## WCu6SiS8 in P6_3mc
DFT (r2SCAN) results
volume: 18.5 Å³ per atom

## AmAl2CeO6 in Imm2
hybrid DFT (HSE06) results
calculated band gap: 1.91 eV